Calculated properties

## AlGa2In3P6 (space group C2)
DFT (LDA) results
electron effective mass: 0.10 m0

## GaAlSb2 (space group Ima2)
optB88-vdW results
electron effective mass: 0.05 m0